Task: estimate the optB88-vdW//r2SCAN+rVV10 result for the reaction [C6H4N3]* + HfCp(NMe2)3 → NMe2* + [C6H4N3]Hf(C5H5)(NMe2)2* (HfCp(NMe2)3 = (cyclopentadienyl)tris(dimethylamido)hafnium) at a full inhibitor layer of benzotriazole (bound by benzotriazole + OH* → C6H4N3* + H2O; 4.2 per nm²) on amorphous HfO₂ with 6.7×10¹⁴ OH/cm² (1.19 nm² cell) (remark: not checked against measurements; a product has no bond to the surface, and might desorb; one patch of a glass that a learned potential made).
Answer: final-state energy with products adsorbed, relative to reactants at infinite separation -0.83 eV